{"formula": "KGaH2", "sg": "Cmcm", "xc": "PET-OMat-S (machine-learned potential)", "bulk modulus [GPa]": 19}
{"formula": "Cs3RbAu4O4", "sg": "Imm2", "xc": "DFT-r2SCAN", "bulk modulus [GPa]": 27}
{"formula": "SrPb5Te6", "sg": "P-31m", "xc": "DFT-r2SCAN", "bulk modulus [GPa]": 40}
{"formula": "AgBrCl", "sg": "P2_1/m", "xc": "rVV10", "bulk modulus [GPa]": 25}
{"formula": "WMo4Ni", "sg": "P-1", "xc": "DFT-r2SCAN", "bulk modulus [GPa]": 262}
{"formula": "FeCoNi3", "sg": "R3m", "xc": "DFT-r2SCAN", "bulk modulus [GPa]": 209}
{"formula": "Ti3Si4C7", "sg": "R3m", "xc": "PET-OMat-S+D3(BJ) (machine-learned potential)", "bulk modulus [GPa]": 187}
{"formula": "AgZnGaSe3", "sg": "Cm", "xc": "SevenNet-0 (machine-learned potential)", "bulk modulus [GPa]": 49}
{"formula": "Ag8Cu", "sg": "R-3", "xc": "DFT-PBEsol", "bulk modulus [GPa]": 123}
{"formula": "SrCa3Zn4O8", "sg": "Pm", "xc": "MACE-MPA-0 (machine-learned potential)", "bulk modulus [GPa]": 72}
{"formula": "CaYS2", "sg": "C2/m", "xc": "DFT-PBEsol", "bulk modulus [GPa]": 80}
{"formula": "Cd5ZnS2Se4", "sg": "P31m", "xc": "Stillinger-Weber (force field)", "bulk modulus [GPa]": 58}
{"formula": "Pt3Pd", "sg": "P63/mmc", "xc": "MACE-MPA-0 (machine-learned potential)", "bulk modulus [GPa]": 206}
{"formula": "Na2Tl3Br5", "sg": "C2/m", "xc": "PET-OMat-S (machine-learned potential)", "bulk modulus [GPa]": 15}
{"formula": "HfZr5Si3", "sg": "Amm2", "xc": "DFT-PBEsol", "bulk modulus [GPa]": 136}
{"formula": "full-Heusler Ba2AuSb", "xc": "DFT-r2SCAN", "bulk modulus [GPa]": 34}